calcium peroxide (Cmcm) | DFT (LDA) (remark: doubtful: it includes the strain energy of another functional's geometry) | relative energy vs. the Immm polymorph 67.35 meV/atom